DFT results

Compound, Symmetry, System, Theory, Remark, Result
CHOH on I/Mo(110) at an I precoverage of 5.3 atoms/nm², -, A = 1.12 nm², RPBE//rev-vdW-DF2, the same calculation in rev-vdW-DF2 missed its lab check on clean surfaces; an adsorbed state may be short-lived, adsorption energy difference from the bare surface (positive if weaker) 0.88 eV
rhenium, No. 194, "free-standing wire, 0.77 nm across and running along [10-10],, longitudinal transport at 300 K, 15 atoms per period", RPBE on rescaled r2SCAN geometries, not checked against measurements, ballistic conductance at E − EF = -0.2 eV 4.21 G₀; ballistic conductance at E − EF = -0.1 eV 2.84 G₀; ballistic conductance at E − EF = +0.1 eV 4.88 G₀; ballistic conductance at E − EF = +0.2 eV 5.29 G₀
cobalt monoaluminide, No. 221, "under uniaxial tension along [221], all other stress components relaxed", PBEsol, -, σ_true at 15% tensile strain 28.5 GPa
clean rutile SnO2(110) surface, -, "Mo atom (in F5Mo; bonded to 5 F, and to O of the surface) of reacted MoF6 (split into F5Mo (on O and Sn) and F (on Sn)), areal coverage of 0.78 per square nanometer", r2SCAN ΔSCF on r2SCAN+rVV10 geometries, not checked against measurements; other products may be lower; less sure for a transition metal in a compound, "Mo 3d5/2 BE shift, initial-state part (reference: Mo bonded to 6 F in gas-phase MoF6) -0.11 eV"
clean α-Al2O3(0001) surface, -, "surface Al atom (bonded to 3 O, and to F of the adsorbate; 0.4 Å above the adsorbate-free surface's top heavy atom) beside reacted SF4 (split into F3S (on O) and F (on Al)), areal coverage of 0.73 per square nanometer", PBEsol ΔSCF on r2SCAN+rVV10 geometries, "its lab check passed, but had no case like this; other products may be lower", EB(Al 2p3/2) − EB(substrate Al 2p3/2) -0.53 eV
gaseous Rh(CH3CH(CH3)O)(PF3)2, -, -, ωB97X-D3(BJ), -, permanent dipole moment 2.74 D
substitutional C on an O site with added H near the amorphous SiO2/amorphous InGaZnO4 interface, -, "in the amorphous SiO2, 1.2 Å away from interface 1", HISS, one site in one model; one charge is only metastable; the passivant doesn't stay bonded at the defect; a nearby site is lower; a lower state of another sort isn't counted; includes a wider rearrangement of the stack; an unsure charge correction; its depth differs with its charge; the same calculation in HSE06 missed its lab check, thermodynamic transition level ε(+3/+2) relative to the valence band maximum of amorphous InGaZnO4 3.83 eV
reaction Cu(P(CH3)3)(Cp)* → Cu(P(CH3)3)* + (Cp)* on Al-terminated θ-CuAl2(001) precovered with 16.4 H per nm², -, A = 1.83 nm², RPBE//rev-vdW-DF2, the saddle has no imaginary mode on a rigid slab; the surface itself rearranges; may include a further rebuilding of the surface; the top lies below the separated reactants or products, "TS energy shift, covered minus clean surface, gas-referenced 0.89 eV"
an adatom of Si on free-standing monolayer 1T-HfS2, -, -, r2SCAN+rVV10, the carrier is lower when delocalised; such values missed their lab check, (0/1-) CTL above the VBM 2.26 eV; (0/1-) CTL below the CBM -0.64 eV; (0/-1) charge transition level relative to the vacuum level -4.45 eV
NH3 on the Al-terminated (110) surface of D0₂₃ ZrAl3, -, -, RPBE//rev-vdW-DF2, the same calculation in rev-vdW-DF2 missed its lab check on binding energies, free energy of adsorption with harmonic vibrational contributions at 200 °C and 10 Pa 0.48 eV; free energy of adsorption with harmonic vibrational contributions at 300 °C and 10 Pa 0.69 eV; free energy of adsorption with harmonic vibrational contributions at 400 °C and 10 Pa 0.90 eV
rutile germanium oxide, No. 136, "Au-for-Ge substitution, net magnetization 1 μB (q = 0), 2 μB (q = -1)", HISS, "such barriers missed their lab check, and real ones can be far lower", "classical electron capture barrier at charge 0 from the configuration coordinate diagram 0.05 eV; Marcus barrier for electron capture in charge state 0 0.07 eV; Marcus-theory energy barrier to hole capture, initial charge -1 0.66 eV"
CHF3 on the (0001) surface of θ-TaN with a full NH layer in the positions of the next N, -, "not dissociated, surface concentration 1.12E14 cm-2", vdW-DF2, not checked against measurements; an idealized termination, adsorption energy (negative if bound) -0.23 eV